Simulation summary

When KBaAsO4 (#62) is calculated with r²SCAN+rVV10, the energy of formation is -2.35 eV per atom.
We ran r²SCAN+rVV10 on Ag4CuBr5 (#160) and found that its energy of formation is -0.34 eV per atom.
When MgCr2F12 (#148) is calculated with r²SCAN+rVV10, the density is 3.36 g/cm³, the energy above competing phases is -2 meV/atom and the cohesive energy is 4.06 eV/atom.
We ran r²SCAN+U on NbWO5 (#2) and found that its density is 7.08 g/cm³ and its energy above competing phases is 41 meV/atom.
When a neutral Cd monovacancy in LiCd2GaTe4 (#82) is calculated with r²SCAN+rVV10, the change of the net moment by a vacancy is 2 μB.
We ran r²SCAN on Er2CoGa3 (#194) and found that its energy of formation is -0.64 eV per atom.
We ran r²SCAN+rVV10 on YTiSi (#129) and found that its volume is 20.5 Å³ per atom.
We ran r²SCANh on Sn7WO16 (#5) (remark: the magnetic order is undecided) and found that its net moment is 0.00 μB per atom.
When TiSnO4 (#113) is calculated with HSE, the volume is 11.2 Å³ per atom.
We ran r²SCAN+rVV10 on PaZr2 (#63) and found that its bulk modulus is 93 GPa.
We ran r²SCAN+rVV10 on OsSi2 (#64) and found that its energy of formation is -0.48 eV per atom. Experiment gives it a formation enthalpy of -24.6 kcal/mol (298 K).
We ran r²SCAN+rVV10 on LaP3O9 (#20) and found that its computed band gap is 5.68 eV.
When a neutral Sr monovacancy in SrRhPb (#62) (Sr-rich) is calculated with r²SCAN, the defect formation energy is 2.66 eV.
When Cd3Zn12CoSe16 (I-43m) is calculated with r²SCAN (remark: the magnetic order is undecided), the net moment is 0.09 μB per atom.
When a (123) slab of ordered Cd0.5Zn0.5SnAs2 (#82) is calculated with r²SCAN+rVV10 (remark: may be polar), the surface energy is 0.85 J/m².
When Al54PN53 (#146) is calculated with HSE, the computed band gap is 4.84 eV.
We ran r²SCAN+rVV10 on Sm2Te3 (#62) (remark: 4f moments left out) and found that its net moment is 0.00 μB per atom.
When Zn2Mn3O8 (#212) is calculated with r²SCAN+U, the net moment is 0.69 μB per atom.
When In11VW12O48 (#65) is calculated with r²SCAN+U, the density is 8.24 g/cm³ and the energy above competing phases is 2 meV/atom.
When Ca4Al2Si2O11 (#5) is calculated with r²SCAN, the density is 3.62 g/cm³, the energy above competing phases is 34 meV/atom and the cohesive energy is 6.24 eV/atom.
When Zn8Ge8Sb15As (C2) is calculated with HSE, the computed band gap is 0.46 eV.
When UZrN2 (#166) is calculated with r²SCAN+rVV10, the volume is 13.2 Å³ per atom.
When a (0001) slab of Sc2In2S (#166) is calculated with r²SCAN, the surface energy is 0.78 J/m².
When Nb3Te2 (I4/mmm) is calculated with r²SCAN+rVV10, the density is 7.86 g/cm³, the energy above competing phases is 0 meV/atom, the cohesive energy is 5.48 eV/atom and the states at Fermi level is 0.51 per eV per atom.
When Co2Ni4Cu (#166) is calculated with r²SCAN, the root-mean-square Fermi velocity is 4.66 10⁵ m/s, the plasma frequency along a is 7.51 eV, the plasma frequency along b is 7.51 eV and the plasma frequency along c is 5.54 eV.
When RbSb2Se4 (#2) is calculated with an optimally tuned hybrid (PBE-based), the tuned share of exact exchange at short range is 29.5 % and the spread of the Wannier function that it's tuned on is 2.40 Å².
When alpha-SnSe (#62) is calculated with rev-vdW-DF2, the density is 6.02 g/cm³ and the energy above competing phases is -93 meV/atom. In experiments on it, the density is 6.18 g/cm³ (theoretical (fully dense) density).
When La4P2I3 (#164) is calculated with r²SCAN+rVV10, the density is 5.54 g/cm³, the energy above competing phases is 8 meV/atom, the cohesive energy is 4.92 eV/atom and the states at Fermi level is 0.38 per eV per atom.
We ran r²SCAN on a (100) slab of Ta4BS5 (#12) and found that its work function is 4.36 eV.
When Y4Cu4W7O29(SeO3) (#1) is calculated with HSE, the volume is 12.2 Å³ per atom.
We ran r²SCAN on Ho4Ga3Ge (#25) and found that its bulk modulus is 80 GPa.
When Tl2Pt2O7 (Fd-3m) is calculated with r²SCAN+rVV10, the net moment is 0.00 μB per atom.